Computed values

Calculations on the etch step (*O)SiF3 + HCl(g) + NH3(g) → *OH + NH3(g) + SiClF3(g) (HCl breaking the last Si-O back bond, with NH3 as the proton's relay; once the site has reacted with 2 HF) on α-cristobalite SiO2(101) with 4.9 single silanols per nm² (1.63 nm² cell) with r2SCAN+rVV10 (remark: this method missed its lab check on barriers; a higher saddle may lie on the way; a proton is already shared or passed in the adsorbed state; the saddle covers only a later part of the step) yield a barrier height ΔE‡ above the adsorbed pre-reaction complex of 1.56 eV. Calculations on the reaction Si-H* + Fe(iPr-amd)2 → Si-Fe(iPr-amd)* + HiPr-amd (ligand exchange on a hydrogen-ended surface; iPr-amd = N,N'-diisopropylacetamidinato) on Si(100)-(2×1):H, one H per surface dimer atom (1.18 nm² cell) with HSE06-D3(BJ)//r2SCAN+rVV10 (remark: not checked against measurements; crowded by its periodic images) yield a ΔE‡ (from the adsorbed state) of 0.73 eV, an E_TS relative to separated reactants of -0.38 eV and a barrier for the back reaction of the adsorbed products of 0.92 eV.